DFT results

cubic SrF2 (space group Fm-3m); r2SCAN meta-GGA; energy of formation: -4.25 eV/atom; vs experiment: formation enthalpy = -1216.3 kJ/mol (298 K)
hexagonal intermetallic HfZr2Ti (space group P-6m2, no. 187); r2SCAN meta-GGA; energy of formation: 0.06 eV/atom
monoclinic BaP2TeO8 (space group C2/m, no. 12); r2SCAN meta-GGA; energy of formation: -2.28 eV/atom
LiHB2O4 (space group P1); r2SCAN meta-GGA; energy of formation: -2.25 eV/atom
tetragonal mercury iron sulfide (HgFe2S2) (space group I4/mmm, no. 139); DFT (PBEsol); energy of formation: -0.42 eV/atom
tetragonal lithium barium gold antimonide (LiBaAuSb2) (space group P4/nmm, no. 129); DFT (PBE); energy of formation: -0.68 eV/atom
trigonal strontium lutetium platinum phosphide (SrLuPt2P2) (space group P-3m1, no. 164); r2SCAN meta-GGA; energy of formation: -1.35 eV/atom
NiGa2Se4 (space group I4/m); r²SCAN+rVV10; energy of formation: -0.51 eV/atom
perovskite KZnF3; r²SCAN+rVV10; energy of formation: -2.88 eV/atom
orthorhombic PdSeS (space group Pca21, no. 29); r²SCAN+rVV10; energy of formation: -0.32 eV/atom
orthorhombic potassium tungsten selenide (K2WSe4) (space group Pnma, no. 62); r²SCAN+rVV10; energy of formation: -0.95 eV/atom
triclinic BeCO3 (space group P1, no. 1); r²SCAN+rVV10; energy of formation: -1.98 eV/atom; vs experiment: BeCO3 (phase not stated): formation enthalpy = -234.6 kcal/mol, or -2.035 eV/atom (298 K)
rhombohedral lithium yttrium sulfide (Li2Y2S3) (space group R-3m, no. 166); r²SCAN+rVV10; energy of formation: -1.95 eV/atom
Li3AuS2 (space group Ibam); r²SCAN+rVV10; energy of formation: -1.16 eV/atom
rhombohedral rubidium calcium lutetium fluoride (Rb7CaLu6F27) (space group R3, no. 146); r2SCAN meta-GGA; energy of formation: -3.85 eV/atom
tetragonal intermetallic RbAgPb3 (space group I4mm, no. 107); r2SCAN meta-GGA; energy of formation: -0.16 eV/atom
cubic RhPSe (space group P213, no. 198); r2SCAN meta-GGA; energy of formation: -0.74 eV/atom
triclinic Hg3Ta2O2F8 (space group P1, no. 1); r²SCAN+rVV10; energy of formation: -2.65 eV/atom
tetragonal thallium barium iodide (TlBa2I5) (space group I4/mcm, no. 140); r²SCAN+rVV10; energy of formation: -1.72 eV/atom
Ca3C3S (space group Aem2); BEEF-vdW; energy of formation: -0.75 eV/atom
orthorhombic potassium copper sulfide (KCu2S2) (space group Pnnm, no. 58); r2SCAN meta-GGA; energy of formation: -0.64 eV/atom
AlB2-type YB2; r2SCAN meta-GGA; energy of formation: -0.63 eV/atom
rhombohedral RbTlTe2O6 (space group R3m, no. 160); r²SCAN+rVV10; energy of formation: -1.14 eV/atom
orthorhombic titanium tungsten oxide (TiWO5) (space group Cmcm, no. 63); r2SCAN meta-GGA; energy of formation: -2.67 eV/atom
monoclinic Sr2(SeO3)(TeO3) (space group P21/m, no. 11); r2SCAN meta-GGA; energy of formation: -2.05 eV/atom
LiNbO3-type ZnTiO3 (space group R3c); r2SCAN meta-GGA; energy of formation: -2.63 eV/atom; vs experiment: ZnTiO3 (R-3): formation enthalpy = -309.1 kcal/mol (298 K)
orthorhombic calcium nickel rhodium nitride (Ca2NiRhN2) (space group Pmmm, no. 47); r2SCAN meta-GGA; energy of formation: -0.73 eV/atom
monoclinic CsSbSe2 (space group Cm, no. 8); r2SCAN meta-GGA; energy of formation: -0.77 eV/atom
orthorhombic LiAlSiS4 (space group P222, no. 16); r2SCAN meta-GGA; energy of formation: -1.14 eV/atom
tetragonal titanium tantalum hydride (Ti2TaH2) (space group I4/mmm, no. 139); r2SCAN meta-GGA; energy of formation: -0.26 eV/atom
monoclinic Pb2(BO3)F (space group Cm, no. 8); HSE06 hybrid DFT; energy of formation: -1.89 eV/atom
rhombohedral titanium copper aluminum carbide (Ti5CuAlC3) (space group R3m, no. 160); r2SCAN meta-GGA; energy of formation: -0.71 eV/atom